r2SCAN gives Ba3SrMg2Si4O14 (No. 8) (remark: signs depend on the cell's orientation) a d31 coefficient of 1.5 pC/N, a d32 coefficient of -1.3 pC/N, a d33 coefficient of 0.0 pC/N and a d35 coefficient of 0.8 pC/N.

r2SCAN+U predicts that Sr3Fe2O4Cl2 (No. 139) (T/K = 300) has a third-order force as a percentage of the second-order force for classical thermal displacements of 17, a percentage of the inverse lifetime of heat-carrying phonons due to four-phonon collisions of 9 and a percentage of lattice thermal conductivity from wave-like tunnelling of 9.

PBEsol + SOC gives tungsten mononitride (WN) (No. 8) a superconducting T_c for a Coulomb pseudopotential of 0.10 of 0.00 K and a superconducting T_c for a Coulomb pseudopotential of 0.16 of 0.00 K.

r2SCAN predicts that RaAc2PtO5 (No. 127) (T/K = 600) has a lattice thermal conductivity κ_L of 1.5 W m-1 K-1, an isotope-pure lattice thermal conductivity (LTC) of 1.5 W m-1 K-1, a lattice thermal conductivity at a grain size of 100 nm of 1.4 W m-1 K-1, a thermal diffusivity due to phonons of 0.65 mm²/s, a constant-volume volumetric heat capacity ρc_v of 2.31 MJ/(m³ K) and a heat-capacity-weighted phonon–phonon linewidth in per cent of frequency of 6.1.

r2SCAN+U gives La2CoCrO6 (No. 148) (T/K = 300) a third-order force as a percentage of the second-order force for classical thermal displacements of 14, a percentage of the inverse lifetime of heat-carrying phonons due to four-phonon collisions of 14 and a percentage of lattice thermal conductivity from wave-like tunnelling of 10.

r2SCAN+U predicts that SrNiP2O7 (No. 14) (T/K = 600) has a median MFP of heat-carrying phonons of 13 nm, a median v_g (heat carriers) of 2.9 km/s and a τ_median of heat-conducting phonons of 3.3 ps.

r2SCAN gives SrVO2(PO4) (No. 14) (T/K = 600) an a-axis phonon thermal conductivity κ_ph of 1.1 W m-1 K-1, a b-direction phonon thermal conductivity k_ph of 1.5 W m-1 K-1 and a κ_L along c of 1.6 W m-1 K-1.

r2SCAN gives Ba3Sc2Ge4O14 (No. 5) a 11 component of the elastic stiffness tensor in Voigt notation of 146 GPa, a 12 component of the elastic stiffness tensor in Voigt notation of 70.8 GPa, a 13 component of the elastic stiffness tensor in Voigt notation of 64.4 GPa, a 22 component of the elastic stiffness tensor in Voigt notation of 155 GPa, a 23 component of the elastic stiffness tensor in Voigt notation of 65.8 GPa and a 33 component of the elastic stiffness tensor in Voigt notation of 157 GPa.

r2SCAN + SOC gives electrons in Tl2PdSe2 (Pbam) (remark: The undoped crystal's own electrons and holes change the coefficient by 10 μV/K or more up to 10²⁰ per cm³ at 300 K, up to 10²¹ at 600 K and up to 10²¹ at 900 K, and the second set's often at heavier doping and lower temperature too. Those values hang on the overlap, and on giving electrons and holes the same relaxation time. r2SCAN can close a real gap. HSE06 gives these bands a gap of 0.11 eV) a thermopower S with 1e+18 carriers/cm³ at 600 K of -61 μV/K, a thermopower S with 1e+19 carriers/cm³ at 600 K of -63 μV/K, a thermopower S with 1e+20 carriers/cm³ at 600 K of -82 μV/K and a thermopower S with 1e+21 carriers/cm³ at 600 K of -91 μV/K.

HSE06 predicts that CaNbF6 (No. 2) has an ion-clamped dielectric constant of 1.92, a refractive index n of 1.39, a Δn of 0.008, a normal-incidence reflectance below the band gap of 0.026 and an electronic polarisability of 8.45 Å³ per formula unit.

r2SCAN + SOC predicts that electrons in Mg6ZrO8 (Fm-3m) has a peak relaxation-time-normalized power factor at 300 K with S at least 100 μV K⁻¹ in absolute value of 2.5 ×10¹⁰ W/(m K² s).

r2SCAN gives Na2PtTeO6 (P-31c) (at 300 K) an a-axis lattice thermal conductivity of a single 100 nm grain of 8.2 W m-1 K-1, a κ_L ∥ b (within one 100 nm grain) of 8.2 W m-1 K-1 and a lattice thermal conductivity κ_L of an individual 100 nm crystallite along the c axis of 1.8 W m-1 K-1.

r2SCAN+U gives CdVO3 (Pnma) a F_vib(50 K) of 65 meV atom⁻¹, a F_vib(100 K) of 63 meV atom⁻¹, a F_vib(200 K) of 53 meV atom⁻¹, a F_vib(298 K) of 34 meV atom⁻¹, a F_vib(600 K) of -58 meV atom⁻¹ and a F_vib(1000 K) of -235 meV atom⁻¹.

r2SCAN gives AgAlGeS4 (No. 82) a Fröhlich electron-phonon coupling parameter for holes of 1.52, an E_bind of the hole polaron of 57 meV, a hole polaron effective mass of 1.8 mₑ and an average energy of the polar longitudinal-optic modes of 37 meV.

r2SCAN predicts that hambergite (Be2(BO3)(OH)) has an averaged Be self-IFC of 281 N/m, an averaged H self-IFC of 272 N/m, an averaged B self-IFC of 681 N/m and an averaged O self-IFC of 431 N/m.

r2SCAN+rVV10 predicts that ZnIn2Te2Se2 (No. 5) (T/K = 600) has a frequency at 50% cumulative lattice thermal conductivity of 30 cm-1 and a frequency at 90% cumulative lattice thermal conductivity of 61 cm-1.

r2SCAN predicts that RbBe2PH2 (No. 63) (T/K = 300) has an a-axis phonon thermal conductivity κ_ph of 1.8 W m-1 K-1, a b-direction phonon thermal conductivity k_ph of 1.9 W m-1 K-1 and a κ_L along c of 12 W m-1 K-1.

r2SCAN gives AgCrTiS4 (No. 24) a net magnetization of 0.00 Bohr magnetons per atom.

r2SCAN + SOC gives holes in Sr2YNbO6 (P21/c) (remark: The holes are so heavy that they may hop rather than move in bands, which the calculation assumes) a thermopower S with 1e+18 carriers/cm³ at 600 K of 861 μV/K, a thermopower S with 1e+19 carriers/cm³ at 600 K of 663 μV/K, a thermopower S with 1e+20 carriers/cm³ at 600 K of 464 μV/K and a thermopower S with 1e+21 carriers/cm³ at 600 K of 267 μV/K.

r2SCAN predicts that NiAuF (No. 31) (T/K = 300) (remark: metallic, and in good metals electrons carry most of the heat; the lattice part leaves out scattering by electrons, so may be too high) has a lattice thermal conductivity κ_L of 2.0 W m-1 K-1, an isotope-pure lattice thermal conductivity (LTC) of 2.0 W m-1 K-1, a lattice thermal conductivity at a grain size of 100 nm of 1.7 W m-1 K-1, a thermal diffusivity due to phonons of 0.77 mm²/s, a constant-volume volumetric heat capacity ρc_v of 2.63 MJ/(m³ K) and a heat-capacity-weighted phonon–phonon linewidth in per cent of frequency of 3.3.

r2SCAN+rVV10 gives PdAuF6 (No. 14) a net magnetization of 0.00 Bohr magnetons per atom.

r2SCAN gives Ba2ZnTeO6 (No. 166) (remark: has imaginary modes; without LO-TO splitting) a top zone-centre optical mode of 743 cm-1.

PBEsol + SOC predicts that Ba3BiO (No. 221) has a median phonon energy weighted by contribution to the resistivity at 77 K of 8.1 meV.

r2SCAN+rVV10 gives ferroelectric tin hexathiohypodiphosphate (T/K = 300) an a-axis phonon thermal conductivity κ_ph of 0.78 W m-1 K-1, a b-direction phonon thermal conductivity k_ph of 0.63 W m-1 K-1 and a κ_L along c of 0.61 W m-1 K-1. In the lab, it shows a thermal conductivity of 0.5 W/(m K) (single crystal, 298 K, component along Cartesian axis 1).

HSE06 + SOC gives electrons in BiCuO2 (P21/m) a peak relaxation-time-normalized power factor at 300 K with S at least 100 μV K⁻¹ in absolute value of 3.0 ×10¹⁰ W/(m K² s), a peak relaxation-time-normalized power factor at 600 K with S at least 100 μV K⁻¹ in absolute value of 8.3 ×10¹⁰ W/(m K² s) and a peak relaxation-time-normalized power factor at 900 K with S at least 100 μV K⁻¹ in absolute value of 23 ×10¹⁰ W/(m K² s).

r2SCAN predicts that BiSc3Te2 (No. 139) has a phonon cutoff energy of 26 meV.

r2SCAN predicts that CaCuP4O12 (No. 15) has a F_vib(50 K) of 96 meV atom⁻¹, a F_vib(100 K) of 94 meV atom⁻¹, a F_vib(200 K) of 86 meV atom⁻¹, a F_vib(298 K) of 72 meV atom⁻¹, a F_vib(600 K) of -1 meV atom⁻¹ and a F_vib(1000 K) of -149 meV atom⁻¹.

r2SCAN and r2SCAN+rVV10 predicts that ordered Mg0.25Cd0.75Te (No. 215) has an ω_LO,max of 263 cm-1.

r2SCAN+rVV10 gives Ca3Te2S (No. 164) (T/K = 300) an a-axis lattice thermal conductivity of a single 100 nm grain of 3.3 W m-1 K-1, a κ_L ∥ b (within one 100 nm grain) of 3.3 W m-1 K-1 and a lattice thermal conductivity κ_L of an individual 100 nm crystallite along the c axis of 2.5 W m-1 K-1.

r2SCAN gives BaLa2Sc2O7 (No. 136) (remark: without LO-TO splitting) a top zone-centre optical mode of 706 cm-1.

r2SCAN + SOC predicts that hole transport in MgZn2WN4 (No. 121) has a thermopower S with 1e+18 carriers/cm³ at 600 K of 717 μV/K, a thermopower S with 1e+19 carriers/cm³ at 600 K of 520 μV/K, a thermopower S with 1e+20 carriers/cm³ at 600 K of 333 μV/K and a thermopower S with 1e+21 carriers/cm³ at 600 K of 181 μV/K.

HSE06 + SOC gives negative charge carriers (e⁻) in Cu2TiTe3 (No. 12) a thermopower S with 1e+18 carriers/cm³ at 300 K of -539 μV/K, a thermopower S with 1e+19 carriers/cm³ at 300 K of -349 μV/K, a thermopower S with 1e+20 carriers/cm³ at 300 K of -159 μV/K and a thermopower S with 1e+21 carriers/cm³ at 300 K of -23 μV/K.